With r²SCAN, we obtain for interstitial N in IrSi (Pnma) (under 1 bar of N2, if no compound forms) (remark: not checked against measurements) a log₁₀ solubility of N (N/host atomic ratio) at 100 °C of -28.9, a log₁₀ solubility of N (N/host atomic ratio) at 400 °C of -18.2 and a log₁₀ solubility of N (N/host atomic ratio) at 800 °C of -13.3.